Simulation summary

Calculations on substitutional Nb on the Zr site (NbZr) in m-zirconia (charge 0, spin 1/2, about C1 symmetry, nucleus: Nb with 7 O at 2.00 to 2.27 Å, part of the defect and with the most spin) with PBEsol on HSE06 geometries (remark: not checked against measurements) yield a quadrupole coupling eQVzz/h of ⁹³Nb of 105 MHz.